With r2SCAN, we obtain for MnMg$_{2}$SrSe$_{4}$ [Cmcm, #63] a mean electron effective mass of 1.30 m_e.